First-principles data

## amorphous Si3N4 with 4.3 F and 4.3 NH per nm², reaction N-H* + Ru(PhEt)(Et-chd) → N-Ru(PhEt)(Et-chd·H)* (Ru(PhEt)(Et-chd) = (1-ethyl-1,4-cyclohexadiene)(ethylbenzene)ruthenium), 1.16 nm² cell
HSE06-D3(BJ)//r2SCAN+rVV10 results
remark: r2SCAN+rVV10 missed its lab check on barriers; a lower path may exist; its edge-sharing tetrahedra may be unusually reactive; one patch of a glass that a learned potential made; the saddle may be that of another motion; the slab has a lower form
energy of the transition state with respect to the separated reactants: 0.65 eV

## clean Ru(0001) surface, reaction HfCp2Me2 → C12H15Hf* + H* (by C-H scission; HfCp2Me2 = bis(cyclopentadienyl)dimethylhafnium) at a full inhibitor layer of bis(dimethylamino)dimethylsilane (bound by SiMe2(NMe2)2 → SiC6H17N2* + ½ H2; 1.9 per nm²), in-plane cell area 1.57 nm²
rev-vdW-DF2//r2SCAN+rVV10 results
remark: not checked against measurements; an unconfirmed saddle; the inhibitors move aside, over an unknown barrier
energy of the transition state with respect to the separated reactants: 1.09 eV
transition-state energy relative to the adsorbed state: 1.66 eV
transition-state destabilization by the inhibitor (positive if raised), inhibited minus uninhibited surface at their respective best sites: 2.12 eV

## clean Cu(110) surface, reaction [C6H5N]H* + Hf(NMe2)4 → [C6H5N]Hf(NMe2)3* + HNMe2 (Hf(NMe2)4 = tetrakis(dimethylamido)hafnium) at a full inhibitor layer of aniline (bound by aniline → C6H6N* + ½ H2; 3.7 per nm²), less one molecule per cell,, in-plane cell area 1.08 nm²
r2SCAN+rVV10 results
remark: not checked against measurements
energy of the transition state with respect to the separated reactants: -0.55 eV
transition-state energy relative to the adsorbed state: 1.14 eV
ΔE, separated reactants → adsorbed products: -0.80 eV
ΔE_rxn (separated reactants → separated products): -0.75 eV

## wurtzite CoO(0001) with 5.7 bridging OH per nm² (a model of cobalt's native oxide), reaction C4H9S* + H2 → BuSH + H* at a full inhibitor layer of butanethiol (bound by BuSH + OH* → C4H9S* + H2O; 5.7 per nm²), 1.40 nm² cell
r2SCAN+rVV10 results
remark: this method missed its lab check on layers' densities and losses; a higher saddle may lie on the way; an unconfirmed saddle; the reference surface relaxed to a lower form; the surface rearranged as it relaxed
energy of the transition state with respect to the separated reactants: 1.17 eV

## disordered RuO2 adlayer on Ru(0001) with surface OH coverage of 3.8 per nm² (model of native RuOx on Ru), reaction Ru(tmm)(CO)3 → Ru(tmm)(CO)2* + CO (Ru(tmm)(CO)3 = tricarbonyl(trimethylenemethane)ruthenium) at a full inhibitor layer of pyridine (bound by pyridine → pyridine*; 1.9 per nm²), less one molecule per cell,, in-plane cell area 1.57 nm²
r2SCAN+rVV10 results
remark: not checked against measurements; from a constrained structure, not a true saddle; one patch of a glass that a learned potential made; the products lie above the transition state
energy of the transition state with respect to the separated reactants: -0.17 eV
transition-state destabilization by the inhibitor (positive if raised), inhibited minus uninhibited surface at their respective best sites: -0.49 eV

## non-crystalline SiO2 with 4.1 surface OH groups per square nanometer, reaction O-H* + Ru(tmm)(CO)3 → O-Ru(CO)3(tmm·H)* (Ru(tmm)(CO)3 = tricarbonyl(trimethylenemethane)ruthenium) at a full inhibitor layer of 1,3-diisopropylimidazol-2-ylidene (bound by IiPr + H* → C9H17N2*; 0.7 per nm²), in-plane cell area 1.45 nm²
r2SCAN+rVV10 results
remark: not checked against measurements; one patch of a glass that a learned potential made; the slab has a lower form
energy of the transition state with respect to the separated reactants: 0.38 eV
transition-state energy relative to the adsorbed state: 1.06 eV
transition-state destabilization by the inhibitor (positive if raised), inhibited minus uninhibited surface at their respective best sites: 0.22 eV
ΔE, separated reactants → adsorbed products: -0.82 eV

## clean W(110) surface, reaction Ru(EtCp)2 → Ru(EtCp)* + EtCp* (Ru(EtCp)2 = bis(ethylcyclopentadienyl)ruthenium) at a full inhibitor layer of butanethiol (bound by BuSH → C4H9S* + ½ H2; 6.1 per nm²), less one molecule per cell,, in-plane cell area 1.48 nm²
optB88-vdW//r2SCAN+rVV10 results
remark: not checked against measurements; a structure isn't fully relaxed; from a constrained structure, not a true saddle; the reference layer relaxed to a lower form
energy of the transition state with respect to the separated reactants: 4.49 eV
transition-state energy relative to the adsorbed state: 5.29 eV
transition-state destabilization by the inhibitor (positive if raised), inhibited minus uninhibited surface at their respective best sites: 7.26 eV

## hydroxylated hexagonal La2O3(0001) slab with a surface OH concentration of 10.0 nm⁻², reaction MoCl5 → MoCl4* + Cl* at a full inhibitor layer of aniline (bound by aniline + OH* → C6H6N* + H2O; 3.3 per nm²), in-plane cell area 1.20 nm²
rev-vdW-DF2//r2SCAN+rVV10 results
remark: not checked against measurements; a higher saddle may lie on the way; an unconfirmed saddle; other bonds change too; the inhibitors move aside, over an unknown barrier; the slab has a lower form; the surface has many forms, and lower ones may exist
energy of the transition state with respect to the separated reactants: 0.08 eV
transition-state destabilization by the inhibitor (positive if raised), inhibited minus uninhibited surface at their respective best sites: 3.73 eV

## clean Mo(110) surface, reaction [C5H4N]* + MoO2Cl2 → Cl* + [C5H4N]MoO2Cl* at a full inhibitor layer of pyridine (bound by pyridine → C5H4N* + ½ H2; 4.6 per nm²), in-plane cell area 1.54 nm²
r2SCAN+rVV10 results
remark: not checked against measurements; from a constrained structure, not a true saddle
energy of the transition state with respect to the separated reactants: 0.02 eV

## amorphous MoO3 with 4.1 OH per nm² (a model of molybdenum's native oxide), reaction O-H* + HfCl4 → O-HfCl3* + HCl at a full inhibitor layer of bis(dimethylamino)dimethylsilane (bound by SiMe2(NMe2)2 + H* → SiC4H12N* + C2H7N; 2.0 per nm²), 1.46 nm² cell
HSE06-D3(BJ)//r2SCAN+rVV10 results
remark: not checked against measurements; from a constrained structure, not a true saddle; one patch of a glass that a learned potential made; the products lie above the transition state; the top may be a constrained point on the way into the layer
energy of the transition state with respect to the separated reactants: -0.66 eV
transition-state destabilization by the inhibitor (positive if raised), inhibited minus uninhibited surface at their respective best sites: -0.14 eV

## amorphous HfO2 with 6.7 OH per nm², reaction [C5H7O2]* + HfCpCl3 → Cl* + [C5H7O2]Hf(C5H5)Cl2* (HfCpCl3 = trichloro(cyclopentadienyl)hafnium) at a full inhibitor layer of acetylacetone (enol) (bound by Hacac + OH* → C5H7O2* + H2O; 3.3 per nm²), 1.19 nm² cell
r2SCAN+rVV10 results
remark: not checked against measurements; from a constrained structure, not a true saddle; one patch of a glass that a learned potential made; the true top may be higher
energy of the transition state with respect to the separated reactants: 0.87 eV

## clean Co(0001) surface, reaction HfCl4 → HfCl3* + Cl* at a full inhibitor layer of trimethoxy(propyl)silane (bound by Si(nPr)(OMe)3 → SiC6H15O3* + ½ H2; 1.4 per nm²), less one molecule per cell,, in-plane cell area 1.47 nm²
rev-vdW-DF2//r2SCAN+rVV10 results
remark: not checked against measurements; from a constrained structure, not a true saddle
energy of the transition state with respect to the separated reactants: -1.97 eV
transition-state energy relative to the adsorbed state: 0.14 eV
transition-state destabilization by the inhibitor (positive if raised), inhibited minus uninhibited surface at their respective best sites: -0.23 eV

## TiN(100) (clean surface), reaction Mo(CO)6 → Mo(CO)5* + CO* at a full inhibitor layer of octylphosphonic acid (bound by OctPO3H2 → PC8H18O3* + ½ H2; 5.0 per nm²), in-plane cell area 1.78 nm²
optB88-vdW//r2SCAN+rVV10 results
remark: not checked against measurements; a surface atom is drawn up, over an unknown barrier; from a constrained structure, not a true saddle
energy of the transition state with respect to the separated reactants: 5.32 eV
transition-state energy relative to the adsorbed state: 5.89 eV
transition-state destabilization by the inhibitor (positive if raised), inhibited minus uninhibited surface at their respective best sites: 6.14 eV

## NiAl(110) (clean surface), reaction [C4H9S]* + HfCl4 → Cl* + [C4H9S]HfCl3 at a full inhibitor layer of butanethiol (bound by BuSH → C4H9S* + ½ H2; 6.5 per nm²), less one molecule per cell,, in-plane cell area 0.92 nm²
r2SCAN+rVV10 results
remark: not checked against measurements; a structure isn't fully relaxed; the reference layer relaxed to a lower form; the top may be a constrained point on the way into the layer
energy of the transition state with respect to the separated reactants: 3.03 eV

## non-crystalline Al2O3 with 7.2 surface OH groups per square nanometer, reaction O-H* + ZnEt2 → O-ZnEt* + C2H6 (ZnEt2 = diethylzinc) at a full inhibitor layer of aniline (bound by aniline + OH* → C6H6N* + H2O; 4.5 per nm²), less one molecule per cell,, in-plane cell area 1.11 nm²
HSE06-D3(BJ)//r2SCAN+rVV10 results
remark: not checked against measurements; one patch of a glass that a learned potential made; the slab has a lower form
energy of the transition state with respect to the separated reactants: 0.27 eV
transition-state destabilization by the inhibitor (positive if raised), inhibited minus uninhibited surface at their respective best sites: 0.91 eV
ΔE, separated reactants → adsorbed products: -1.30 eV
ΔE_rxn (separated reactants → separated products): -1.54 eV

## non-crystalline Ta2O5 with 4.7 surface OH groups per square nanometer, reaction [C4H9S]* + MoCl5 → Cl* + [C4H9S]MoCl4 at a full inhibitor layer of butanethiol (bound by BuSH + OH* → C4H9S* + H2O; 3.1 per nm²), less one molecule per cell,, in-plane cell area 1.27 nm²
HSE06-D3(BJ)//r2SCAN+rVV10 results
remark: not checked against measurements; one patch of a glass that a learned potential made; the slab has a lower form
energy of the transition state with respect to the separated reactants: -1.61 eV
transition-state energy relative to the adsorbed state: 0.00 eV
ΔE, separated reactants → adsorbed products: -1.71 eV
ΔE_rxn (separated reactants → separated products): -0.57 eV

## Cu2O(100) with 5.6 bridging OH/nm² (model of native copper oxide), reaction O-[C6H11]* + HfCl4 → O-HfCl3* + [C6H11]Cl at a full inhibitor layer of 3-hexyne (bound by hexyne + H* → C6H11*; 2.8 per nm²), in-plane cell area 1.43 nm²
r2SCAN+rVV10 results
remark: not checked against measurements; a higher saddle may lie on the way; an unconfirmed saddle
energy of the transition state with respect to the separated reactants: 1.51 eV
transition-state energy relative to the adsorbed state: 3.01 eV

## Si(100)-(2×1), with one NH2 and one H on each dimer, and every NH2 on the same side of the row, reaction Si-H* + MoOCl4 → Si-(MoOCl4·H)*, 1.18 nm² cell
r2SCAN+rVV10 results
remark: this method missed its lab check on barriers
energy of the transition state with respect to the separated reactants: -0.47 eV

## Si0.5Ge0.5(100) surface with each dimer's Si bearing OH and its Ge bearing H, on alternate sides of the dimer row, reaction MoO2Cl2 → MoOCl2(H)* + O* (in which the surface's Si-Ge bond parts, with what it took from the surface in brackets, with further changes of bonds), in-plane cell area 1.22 nm²
optB88-vdW//r2SCAN+rVV10 results
remark: r2SCAN+rVV10 missed its lab check on barriers; one random arrangement of the alloy
energy of the transition state with respect to the separated reactants: -0.11 eV

## non-crystalline InGaZnO4 with 6.9 surface OH groups per square nanometer, reaction O-H* + Hf(OtBu)4 → O-Hf(OtBu)3* + tBuOH (Hf(OtBu)4 = tetrakis(tert-butoxo)hafnium), in-plane cell area 2.33 nm²
HSE06-D3(BJ)//r2SCAN+rVV10 results
remark: r2SCAN+rVV10 missed its lab check on barriers; one patch of a glass that a learned potential made; the slab has a lower form
energy of the transition state with respect to the separated reactants: -2.35 eV

## clean Pt(111) surface, reaction Ru(acac)3 → Ru(acac)2* + acac* (Ru(acac)3 = tris(acetylacetonato)ruthenium), in-plane cell area 1.67 nm²
rev-vdW-DF2//r2SCAN+rVV10 results
remark: r2SCAN+rVV10 missed its lab check on barriers; a higher saddle may lie on the way; its electronic state is in doubt; the saddle may be that of another motion
energy of the transition state with respect to the separated reactants: -1.36 eV

## bare Rh(111), reaction Hf(NMe2)4 → Hf(NMe2)3* + NMe2* (Hf(NMe2)4 = tetrakis(dimethylamido)hafnium) at a full inhibitor layer of butanethiol (bound by BuSH → C4H9S* + ½ H2; 7.0 per nm²), 0.99 nm² cell
r2SCAN+rVV10 results
remark: not checked against measurements; a structure isn't fully relaxed; a surface atom is drawn up, over an unknown barrier; r2SCAN+rVV10's magnetism here may be an artefact; the top may be a constrained point on the way into the layer
energy of the transition state with respect to the separated reactants: 4.88 eV
transition-state destabilization by the inhibitor (positive if raised), inhibited minus uninhibited surface at their respective best sites: 8.12 eV

## pristine NiSi(010) in the Pnma setting, where b is the smallest lattice parameter, reaction Hf(NMe2)4 → C8H23HfN4* + H* (by C-H scission; Hf(NMe2)4 = tetrakis(dimethylamido)hafnium) at a full inhibitor layer of butanethiol (bound by BuSH → C4H9S* + H*; 4.4 per nm²), in-plane cell area 1.13 nm²
r2SCAN+rVV10 results
remark: not checked against measurements; the slab has a lower form
energy of the transition state with respect to the separated reactants: 1.89 eV
transition-state destabilization by the inhibitor (positive if raised), inhibited minus uninhibited surface at their respective best sites: 4.32 eV

## pristine Si–Co–Si trilayer-terminated CoSi2(111), reaction RuO4 → RuO3* + O* (with further changes of bonds), in-plane cell area 1.10 nm²
rev-vdW-DF2//r2SCAN+rVV10 results
remark: r2SCAN+rVV10 missed its lab check on barriers; a higher saddle may lie on the way; a structure isn't fully relaxed; other bonds change too
energy of the transition state with respect to the separated reactants: -5.82 eV
maximum barrier from a local minimum on the reaction path: 0.38 eV